Q: What does scalar-relativistic r2SCAN give for the Mo–Os pair (neutral atoms, isolated) (lowest state found, referenced to the free atoms) (remark: not checked against measurements; lacks spin-orbit coupling, which matters here)?
A: The pair interaction energy at an interatomic distance of 1.8 Å is -1.674 eV and the pair interaction energy at an interatomic distance of 2 Å is -3.230 eV.

Task: estimate the LAK on r2SCAN geometries result for an O atom (bonded to 2 In and 1 Zn; 2.56 Å from the defect) at an O vacancy holding one H (charge +1; as H on metal; the missing O was bonded to 1 In, 1 Ga and 1 Zn; nearest metals Ga at 1.6 Å, Zn at 2.1 Å, In at 2.5 Å, Zn at 3.0 Å and In at 3.6 Å) in low-density amorphous structure of InGaZnO4 at 5.24 grams per cubic centimetre (remark: such values missed their lab check; a learned potential made the glass).
Answer: ¹⁷O QCC (C_Q) -4.91 MHz

Task: estimate the HSE06 result for C on Si's site next to Pt on Si's site in diamond cubic Si [Fd-3m] (charge -1, spin 1/2, about Cs symmetry, nucleus: Si with 4 Si at 2.35 to 2.37 Å, 5.96 Å from the atom with the most spin, mean of 2 alike) (remark: the isotropic part lacks core polarization).
Answer: smallest-magnitude principal value of the ²⁹Si hyperfine tensor -20.2 MHz, ²⁹Si hyperfine parameter A_2 (principal values ordered by magnitude) -20.7 MHz and largest-magnitude principal value of the ²⁹Si hyperfine tensor -27.0 MHz

Task: estimate the LAK on r2SCAN geometries result for an O atom (bonded to 3 Ga; 3.69 Å from the defect) at an O vacancy (charge +2; the missing O was bonded to 2 Ga and 2 Zn; nearest metals Ga at 2.2 Å, Ga at 2.4 Å, Zn at 2.5 Å, Zn at 2.7 Å and Ga at 3.0 Å) in amorphous Ga-Zn oxide (Ga:Zn = 5:1) (remark: such values missed their lab check; a learned potential made the glass; includes a lasting rearrangement of the glass).
Answer: ¹⁷O QCC (C_Q) -4.16 MHz

Q: What does ωB97M-V//ωB97X-D3(BJ) give for the gas-phase dissociation InMe(acac) → In(acac) + CH3 (acac: acetylacetonato) (remark: not checked against measurements)?
A: The ΔE_diss(0 K) is 0.75 eV.

Q: What does r2SCAN+rVV10//rev-vdW-DF2 give for the elementary step cyclo[CH(SiCl)CHCHCHCH]* → cyclo[CH(Si)CHCHCHCH]* + Cl* on the Ni/Si-terminated NiSi(111) surface (remark: the same calculation in rev-vdW-DF2 missed its lab check)?
A: The E_a from the adsorbed reactant is 0.44 eV.

Q: What does HSE06 ΔSCF on r2SCAN+rVV10 geometries give for an N atom (bonded to 2 C and Si, and to Al of the surface) of intact adsorbed SiH2(NMe2)2 on amorphous Al2O3 with 7.2 OH groups/nm² (areal coverage of 0.90 per square nanometer) (remark: not checked against measurements; one small patch, and a learned potential made the glass; the surface is metastable, as it has a lower form)?
A: The core-level N 1s binding-energy shift (relative to N bonded to 2 C and Si in gaseous SiH2(NMe2)2) is 0.86 eV.

Q: What does HSE06 give for arsenic at the oxygen position in monoclinic ZrO2 (charge 0, spin 1/2, on the O site with 3 Zr at a mean 2.09 Å, about C1 symmetry, nucleus: O with 3 Zr at 2.08 to 2.23 Å, 2.6 Å from the atom with the most spin) (remark: this charge is never the stable one)?
A: The l = 1 component of the spin population in the atom's PAW sphere is 0.033 electrons.